Calculated properties

Formula	Space group	System	Functional	Hole effective mass (harmonic mean over directions) [mₑ]	E(ε) − E(0) [meV per atom]	Average in-plane normal stress (+ tensile, − compressive) [GPa]
ordered NaTaSe$_{1.5}$S$_{0.5}$	P3m1, No. 156	biaxially strained by -2% in the (0001) plane	DFT (PBEsol)	0.498	8.992	-3.709